Calculated properties

1. monoclinic La$_{2}$PoSSe (No. 8): DFT (PBEsol) static dielectric constant 17
2. monoclinic FeIr$_{3}$ (No. 10): SevenNet-l3i5 (machine-learned potential) shear modulus (Hill average) 128.8 GPa, Young's modulus (Hill average) 330.5 GPa, Poisson's ratio (Hill average) 0.283, longitudinal speed of sound in a polycrystal 4.737 km/s, transverse speed of sound in a polycrystal 2.606 km/s, elastic Debye temperature 360.1 K
3. orthorhombic CuNbPt$_{2}$ (No. 47), same cell size and shape as WPt$_{2}$Cu: HISS+SOC computed band gap 0.0 eV
4. orthorhombic I$_{2}$O$_{4}$Pb$_{3}$Te (No. 38): SevenNet-0 (machine-learned potential) shear modulus (Hill average) 14.36 GPa, Young's modulus (Hill average) 37.49 GPa, Poisson's ratio (Hill average) 0.305, longitudinal speed of sound in a polycrystal 2.612 km/s, transverse speed of sound in a polycrystal 1.382 km/s, elastic Debye temperature 160.4 K